Computed values

AuAsTe (C2/m), (0 0 1) slab, 11.8-Å-thick slab by WC => work function φ 4.70 eV
BaCuSn$_{2}$ (Cmcm), (0 0 1) slab, 4.6-Å-thick slab by r2SCAN => work function φ 3.30 eV
SrYPt2P2 (P-3m1), (11-20) surface, 4.1 Å film by r2SCAN => work function φ 3.69 eV
Sc2N (P63mc), (11-20) surface, 4.8 Å film by r2SCAN+D3(BJ) => work function φ 3.03 eV
MoRh$_{2}$Co (I4/mmm), (1 0 0) slab, 3.8-Å-thick slab by PBEsol => work function φ 4.82 eV
Ir4CoAl5 (P4/mmm), (110) surface, 6.3 Å film by HSE12s (remark: doubtful) => work function φ 4.91 eV
Zr$_{2}$RhAu$_{6}$ (C2/m), (0 0 1) slab, 6.2-Å-thick slab by PBEsol => work function φ 4.77 eV
CaIrGaAl (C2/m), (001) surface, 21.3 Å film by r2SCAN => work function φ 3.97 eV
CaLa2Zn (Immm), (010) surface, 10.8 Å film by HSE03 => work function φ 2.77 eV
V$_{5}$Ru$_{2}$Fe (I4/mmm), (1 0 0) slab, 4.1-Å-thick slab by PBEsol => work function φ 4.59 eV
ZrTiN (C2/m), (0 0 1) slab, 4.9-Å-thick slab by PBEsol => work function φ 3.79 eV
AgSn (I4/m), (100) surface, 15.9 Å film by r2SCAN => work function φ 4.26 eV
Y$_{4}$Ga$_{2}$O (I4/mmm), (1 0 0) slab, 9.0-Å-thick slab by LDA (remark: doubtful: the cells may differ in a second way, such as a distortion that only some of them made, so their differences needn't come from the stated change) => work function φ 2.94 eV
Zr$_{3}$VS$_{8}$ (R$\bar{3}$m), sheet, thickness of 2 layers by r2SCAN+rVV10 => work function φ 6.35 eV
HfNb$_{2}$TiO$_{8}$ (Imm2), (0 1 0) slab, 10.1-Å-thick slab by HISS (remark: doubtful: a label or description may not fit the structure that was computed) => work function φ 4.41 eV
NiCuAl2 (R3m), (11-20) surface, 6.8 Å film by r2SCAN => work function φ 4.25 eV